Simulation summary

Q: What does r2SCAN+U give for Ca₃PuTi₄O₁₂ (space group Pm)?
A: The DOS(EF) (with SOC) is 0.18 per eV per atom.

Task: estimate the r²SCAN result for Zr₂SiSb₃ (space group P4̄m2) (remark: metallic, and in good metals electrons carry most of the heat).
Answer: κe (Wiedemann–Franz, 300 K) 26 W/(m K), Pugh's ratio B/G 1.63, speed of sound (longitudinal) 5.05 km s⁻¹, sound velocity vT (shear mode) 2.94 km s⁻¹, mean sound speed 3.26 km s⁻¹, Debye temperature (ΘD) 345 K and κL,min 0.77 W/(m K)

Task: estimate the r2SCAN+rVV10 result for GdSbO₂Br₂ (space group P4mm).
Answer: average volume per atom 19.6 Å³ per atom

Task: estimate the r2SCAN+rVV10 shifted to the HSE06 gap result for FrGdTe₂ (space group R3̄m).
Answer: theoretical absorption onset energy minus bandgap 0.47 eV, lowest photon energy with direct absorption coefficient α_dir ≥ 10 μm⁻¹ 2.70 eV, coefficient of direct absorption for 589 nm light 0.30 per μm and ideal PCE at 0.5 μm absorber thickness (direct transitions only) 14.3 %